Na₃AuAl₄Si₈O₂₄ (space group P2) by the study of doping limits (r2SCAN, against HSE06's band edges) → n-type doping limit below the conduction-band bottom 5.20 eV
Cu₃PSe₃S (space group Pmn2₁) by the study of doping limits (r2SCAN, against HSE06's band edges) → n-type doping limit below the conduction-band bottom 0.71 eV, p-type doping limit above the valence-band top -0.91 eV
RbTlGaAlS4 (space group C2/c) by the study of doping limits (r2SCAN, against HSE06's band edges) → n-type doping limit below the conduction-band bottom 0.90 eV
W₈Sb₃As₃Se₁₆ (space group P3) by the study of doping limits (r2SCAN+rVV10, against HSE06's band edges) → n-type doping limit below the conduction-band bottom 0.15 eV